monoclinic ZrO2 (space group P21/c), Sr on Zr's site, charge -1, spin 1/2, about C1 symmetry, nucleus: Zr with 7 O at 1.98 to 2.34 Å, 2.11 Å from the atom with the most spin / PBEsol on HSE06 geometries (remark: this charge is never the stable one; the isotropic part lacks core polarization) / ⁹¹Zr dipolar hyperfine term T (A∥ = a_iso + 2T): -1.35 MHz